Computed values

With rev-vdW-DF2, we obtain for interstitial C in the Ir(111) subsurface (energetically most favourable site up to 2.15 Å into the slab, at 1.7 C atoms per square nanometre) a C vibrational frequency (lowest of three modes, frozen lattice) of 517 cm-1, a middle of the three vibrational frequencies of C (host atoms fixed) of 520 cm-1 and a highest of the three vibrational frequencies of C (host atoms fixed) of 531 cm-1.
Calculations on a subsurface C interstitial in CoAl(110) (Al/Co termination) (energetically most favourable site up to 2.15 Å into the slab, at 1.5 C atoms per square nanometre) with rev-vdW-DF2 yield a C vibrational frequency (lowest of three modes, frozen lattice) of 567 cm-1, a middle of the three vibrational frequencies of C (host atoms fixed) of 603 cm-1 and a highest of the three vibrational frequencies of C (host atoms fixed) of 678 cm-1.
Calculations on atomic C on the stepped Mo(321) surface (C coverage 1.8 atoms/nm², lowest-energy site) with rev-vdW-DF2 yield a C vibrational frequency (lowest of three modes, frozen lattice) of 344 cm-1, a middle of the three vibrational frequencies of C (host atoms fixed) of 482 cm-1 and a highest of the three vibrational frequencies of C (host atoms fixed) of 488 cm-1.
Calculations on the transition state for diffusion of C into the Rh(111) surface (1.8 C atoms/nm², between its most stable site up to 2.15 Å deep and that 2.15 to 4.3 Å deep) with rev-vdW-DF2 yield a lower transverse-mode frequency of carbon in the rigid-lattice approximation of 831 cm-1 and a wavenumber ν̃ of the higher of two localised C modes across the path in a static lattice of 832 cm-1.
Calculations on an adsorbed C atom on TaSi₂(101̄2) with Si termination (C coverage 1.0 atoms/nm², lowest-energy site) with rev-vdW-DF2 yield a C vibrational frequency (lowest of three modes, frozen lattice) of 457 cm-1, a middle of the three vibrational frequencies of C (host atoms fixed) of 586 cm-1 and a highest of the three vibrational frequencies of C (host atoms fixed) of 607 cm-1.
Calculations on interstitial C in the Ta(110) subsurface (energetically most favourable site up to 2.15 Å into the slab, at 1.6 C atoms per square nanometre) with rev-vdW-DF2 yield a C vibrational frequency (lowest of three modes, frozen lattice) of 567 cm-1, a middle of the three vibrational frequencies of C (host atoms fixed) of 591 cm-1 and a highest of the three vibrational frequencies of C (host atoms fixed) of 784 cm-1.
Calculations on the TS for inward diffusion of C at Si-terminated Mo₃Si(110) (C coverage 1.5 atoms/nm², between the most stable subsurface sites at depths of up to 2.15 Å and 2.15–4.3 Å) with rev-vdW-DF2 yield a lower transverse-mode frequency of carbon in the rigid-lattice approximation of 539 cm-1 and a wavenumber ν̃ of the higher of two localised C modes across the path in a static lattice of 879 cm-1.
With r2SCAN meta-GGA, we obtain for an excess carbon atom in a-WSi₂ (in one cell, at the highest saddle of the easiest endless path, with nearby atoms Si 1.84, Si 1.85, Si 1.89, Si 2.33, W 2.58 Å away) (remark: a learned potential made the glass; no mode is imaginary here, as the unstable one also moves the host) a C vibrational frequency (frozen host, lowest of three modes) of 181 cm-1, a C vibrational frequency (host atoms fixed, middle of three modes) of 707 cm-1 and a highest of the three C vibrational frequencies with host atoms fixed of 773 cm-1.
With rev-vdW-DF2, we obtain for subsurface carbon occupying an interstitial position in Si-terminated NiSi₂(111) (energetically most favourable site up to 2.58 Å into the slab, at 2.0 C atoms per square nanometre) a C vibrational frequency (lowest of three modes, frozen lattice) of 245 cm-1, a middle of the three vibrational frequencies of C (host atoms fixed) of 418 cm-1 and a highest of the three vibrational frequencies of C (host atoms fixed) of 799 cm-1.